DFT results

compound, space group, functional, result
K2 O6 Os1 Rb3, No. 12, r²SCAN, number of electrons in occupied 2p states per O atom 5.0; barycentre of the filled part of the O 2p band referenced to the valence band edge Ev -3.24 eV
Nb3 O14 P1 Sr4, No. 1, r²SCAN, number of electrons in occupied 4d states per Nb atom 2.6; barycentre of the filled part of the Nb 4d band referenced to the valence band edge Ev -4.13 eV; number of electrons in occupied 3p states per P atom 1.0; barycentre of the filled part of the P 3p band referenced to the valence band edge Ev -5.30 eV; number of electrons in occupied 2p states per O atom 5.0; barycentre of the filled part of the O 2p band referenced to the valence band edge Ev -2.77 eV
half-Heusler NbCoGe, -, r²SCAN, number of electrons in occupied 4d states per Nb atom 4.2; barycentre of the filled part of the Nb 4d band referenced to the valence band edge Ev -2.09 eV; number of electrons in occupied 3d states per Co atom 7.9; barycentre of the filled part of the Co 3d band referenced to the valence band edge Ev -1.58 eV; number of electrons in occupied 4s states per Ge atom 1.3; barycentre of the filled part of the Ge 4s band referenced to the valence band edge Ev -8.84 eV
Ba3 Bi2 F12, No. 1, r²SCAN, number of electrons in occupied 5p states per Ba atom 5.9; barycentre of the filled part of the Ba 5p band referenced to the valence band edge Ev -8.74 eV; number of electrons in occupied 6s states per Bi atom 1.8; barycentre of the filled part of the Bi 6s band referenced to the valence band edge Ev -6.63 eV; number of electrons in occupied 6p states per Bi atom 1.0; barycentre of the filled part of the Bi 6p band referenced to the valence band edge Ev -3.11 eV
Mg1 Pt1 Zn3, No. 63, r²SCAN, number of electrons in occupied 5d states per Pt atom 9.4; occupied Pt 5d band centre relative to EF -3.65 eV; number of electrons in occupied 3d states per Zn atom 10; occupied Zn 3d band centre relative to EF -7.65 eV
Sr3Ga3TaSi2O14 (STGS), No. 150, r²SCAN, number of electrons in occupied 4s states per Ga atom 0.5; barycentre of the filled part of the Ga 4s band referenced to the valence band edge Ev -5.59 eV; number of electrons in occupied 4p states per Ga atom 0.8; barycentre of the filled part of the Ga 4p band referenced to the valence band edge Ev -3.33 eV; number of electrons in occupied 5d states per Ta atom 2.3; barycentre of the filled part of the Ta 5d band referenced to the valence band edge Ev -3.18 eV
Al1 In1 N2 Zr4, No. 187, r²SCAN, number of electrons in occupied 3p states per Al atom 2.2; occupied Al 3p band centre relative to EF -2.40 eV; number of electrons in occupied 2p states per N atom 4.0; occupied N 2p band centre relative to EF -5.36 eV
Ba2YNbO6 (BYNO), No. 201, r²SCAN, number of electrons in occupied 5p states per Ba atom 5.9; barycentre of the filled part of the Ba 5p band referenced to the valence band edge Ev -10.81 eV; number of electrons in occupied 4d states per Y atom 1.3; barycentre of the filled part of the Y 4d band referenced to the valence band edge Ev -2.35 eV; number of electrons in occupied 4d states per Nb atom 2.6; barycentre of the filled part of the Nb 4d band referenced to the valence band edge Ev -3.21 eV
Sr2RhPuO6, P21/c, r2SCAN+U, number of electrons in occupied 4d states per Rh atom 7.2; barycentre of the filled part of the Rh 4d band referenced to the valence band edge Ev -2.49 eV; number of electrons in occupied 6d states per Pu atom 1.6; barycentre of the filled part of the Pu 6d band referenced to the valence band edge Ev -4.32 eV; number of electrons in occupied 5f states per Pu atom 4.8; barycentre of the filled part of the Pu 5f band referenced to the valence band edge Ev -2.33 eV
Al1 Ge1 Ti6, No. 187, r²SCAN, number of electrons in occupied 3d states per Ti atom 3.0; occupied Ti 3d band centre relative to EF -1.43 eV; number of electrons in occupied 3p states per Al atom 2.7; occupied Al 3p band centre relative to EF -2.54 eV; number of electrons in occupied 4s states per Ge atom 1.4; occupied Ge 4s band centre relative to EF -9.42 eV
Ce1 Ga1 Te2, No. 11, r2SCAN+rVV10, number of electrons in occupied 5s states per Te atom 1.6; barycentre of the filled part of the Te 5s band referenced to the valence band edge Ev -11.03 eV; number of electrons in occupied 5p states per Te atom 4.3; barycentre of the filled part of the Te 5p band referenced to the valence band edge Ev -2.50 eV
VCrSi4, P2, r²SCAN, number of electrons in occupied 3d states per V atom 4.3; occupied V 3d band centre relative to EF -2.14 eV; number of electrons in occupied 3d states per Cr atom 5.6; occupied Cr 3d band centre relative to EF -2.28 eV; number of electrons in occupied 3p states per Si atom 2.7; occupied Si 3p band centre relative to EF -5.11 eV
VFeRuAl, F-43m, r²SCAN, number of electrons in occupied 3d states per V atom 3.8; occupied V 3d band centre relative to EF -2.68 eV; number of electrons in occupied 3d states per Fe atom 7.0; occupied Fe 3d band centre relative to EF -1.70 eV; number of electrons in occupied 4d states per Ru atom 7.5; occupied Ru 4d band centre relative to EF -3.14 eV
C13H13NO2S, No. 4, r2SCAN+rVV10, number of electrons in occupied 2p states per C atom 2.8; barycentre of the filled part of the C 2p band referenced to the valence band edge Ev -5.24 eV; number of electrons in occupied 1s states per H atom 0.7; barycentre of the filled part of the H 1s band referenced to the valence band edge Ev -6.09 eV; number of electrons in occupied 2p states per O atom 4.4; barycentre of the filled part of the O 2p band referenced to the valence band edge Ev -4.90 eV
Ga3 Ru1 Sr2, No. 194, r²SCAN, number of electrons in occupied 4d states per Ru atom 7.6; occupied Ru 4d band centre relative to EF -1.65 eV; number of electrons in occupied 4s states per Ga atom 1.3; occupied Ga 4s band centre relative to EF -6.06 eV; number of electrons in occupied 4p states per Ga atom 2.4; occupied Ga 4p band centre relative to EF -2.35 eV
Al2 Ba1 O7 Sb2, No. 155, r²SCAN, number of electrons in occupied 5p states per Sb atom 1.6; barycentre of the filled part of the Sb 5p band referenced to the valence band edge Ev -3.05 eV; number of electrons in occupied 2p states per O atom 5.2; barycentre of the filled part of the O 2p band referenced to the valence band edge Ev -2.48 eV